DFT-r2SCAN gives NbMg3O4 in Cmmm a density of electronic states g(E) within roughly 0.4 eV on either side of the Fermi level of 0.307 states/eV per atom, a Hill shear modulus of 117.6 GPa, an E_Hill of 291.6 GPa, a Poisson's ratio (Voigt–Reuss–Hill average) of 0.239, a polycrystalline longitudinal elastic wave velocity vl of 8.397 km/s and a transverse wave speed cT in a polycrystalline solid of 4.917 km/s.

DFT-r2SCAN gives Co4Sc5Sb in P4/mmm (FM state) a density of electronic states g(E) within roughly 0.4 eV on either side of the Fermi level of 0.457 states/eV per atom, a spin polarization P close to the Fermi level of 2.71 % and a largest atomic spin magnetic moment of 1.278 μ_B.

DFT-HSE06 gives W2Ca3N6 in I4/mmm (biaxial ε∥ = +2%, (001) plane) a density of electronic states g(E) within roughly 0.4 eV on either side of the Fermi level of 0.049 states/eV per atom.

DFT-HSE06 predicts that Pt3O4 in Pm-3n has a density of electronic states g(E) within roughly 0.4 eV on either side of the Fermi level of 0.295 states/eV per atom.

DFT-PBEsol gives Ni7PtCuRu3 in Pmmm a density of electronic states g(E) within roughly 0.4 eV on either side of the Fermi level of 1.691 states/eV per atom, a Hill shear modulus of 102.0 GPa, an E_Hill of 270.2 GPa, a Poisson's ratio (Voigt–Reuss–Hill average) of 0.325, a polycrystalline longitudinal elastic wave velocity vl of 5.837 km/s and a transverse wave speed cT in a polycrystalline solid of 2.971 km/s.

GAM predicts that bilayer nickelate Ni2La3O6 (biaxial ε∥ = +1.2%, (001) plane) has a density of electronic states g(E) within roughly 0.4 eV on either side of the Fermi level of 0.688 states/eV per atom.

BEEF-vdW gives InCo6Fe5 in Immm a density of electronic states g(E) within roughly 0.4 eV on either side of the Fermi level of 0.782 states/eV per atom, a spin polarization P close to the Fermi level of -59.44 % and a largest atomic spin magnetic moment of 2.779 μ_B.

DFT-PBEsol predicts that Fe6B3N2 in R-3m (at a pressure of 6 GPa) has a density of electronic states g(E) within roughly 0.4 eV on either side of the Fermi level of 0.849 states/eV per atom, a spin polarization P close to the Fermi level of -20.35 % and a largest atomic spin magnetic moment of 1.404 μ_B.

DFT-r2SCAN predicts that InTa2Se2S2 in Cc (71% unlike-species pairs, Cc ordering) has a density of electronic states g(E) within roughly 0.4 eV on either side of the Fermi level of 0.383 states/eV per atom and a configurational energy (Imm2 ordering taken as zero) of 3.087 meV atom⁻¹.

DFT-PBEsol predicts that Re3Pt12Co in P4/mmm has a density of electronic states g(E) within roughly 0.4 eV on either side of the Fermi level of 1.275 states/eV per atom, a spin polarization P close to the Fermi level of -13.84 % and a largest atomic spin magnetic moment of 1.888 μ_B.

optB88-vdW gives CrNbMo2W2C6 in Cm (-3.6% biaxial (001) strain at constant perpendicular cell length) a density of electronic states g(E) within roughly 0.4 eV on either side of the Fermi level of 0.332 states/eV per atom.

DFT-r2SCAN predicts that TiW in Cmmm has a density of electronic states g(E) within roughly 0.4 eV on either side of the Fermi level of 1.210 states/eV per atom and a configurational energy (Fd-3m ordering taken as zero) of 27.25 meV atom⁻¹.

rMS-RPBEl gives YWO4 in I41/a (at 12 GPa) a density of electronic states g(E) within roughly 0.4 eV on either side of the Fermi level of 0.611 states/eV per atom.

MVS gives Co6Ta7 μ phase a density of electronic states g(E) within roughly 0.4 eV on either side of the Fermi level of 1.033 states/eV per atom.

PBEsol+D3(BJ) gives Ga3B2SbN3As3 in P31m (at a pressure of 3 GPa) a density of electronic states g(E) within roughly 0.4 eV on either side of the Fermi level of 0.211 states/eV per atom.

DFT-r2SCAN predicts that Co4SiGe in Pmn21 has a density of electronic states g(E) within roughly 0.4 eV on either side of the Fermi level of 0.717 states/eV per atom, a spin polarization P close to the Fermi level of -39.05 % and a largest atomic spin magnetic moment of 1.133 μ_B.

DFT (LDA) gives W3TaSe8 in Pmm2 a density of electronic states g(E) within roughly 0.4 eV on either side of the Fermi level of 0.291 states/eV per atom.

DFT-PBEsol predicts that Y3PS2 in C2/m (ordered, space group Immm) has a density of electronic states g(E) within roughly 0.4 eV on either side of the Fermi level of 0.359 states/eV per atom.

TASK gives Ta4Te7S in Pm a density of electronic states g(E) within roughly 0.4 eV on either side of the Fermi level of 0.441 states/eV per atom.

DFT-PBEsol predicts that NiCo9Ta2 in P4/mmm has a density of electronic states g(E) within roughly 0.4 eV on either side of the Fermi level of 1.119 states/eV per atom, a spin polarization P close to the Fermi level of -38.59 %, a Hill shear modulus of 116.9 GPa, an E_Hill of 302.9 GPa, an elastic tensor component C11 of 354.2 GPa and an elastic tensor component C12 of 199.6 GPa.

DFT-HSE06 gives Al4OsLa in Pmma (+2.4% biaxial (010) strain at constant perpendicular cell length) a density of electronic states g(E) within roughly 0.4 eV on either side of the Fermi level of 0.317 states/eV per atom.

DFT-r2SCAN predicts that MoV2WSe8 in Cm has a density of electronic states g(E) within roughly 0.4 eV on either side of the Fermi level of 0.372 states/eV per atom.

rVV10 gives C4N5Te3 in P-1 (at a pressure of 4.5 GPa) a density of electronic states g(E) within roughly 0.4 eV on either side of the Fermi level of 0.207 states/eV per atom.

HSE12 gives Ag5Al7 in Amm2 a density of electronic states g(E) within roughly 0.4 eV on either side of the Fermi level of 0.238 states/eV per atom.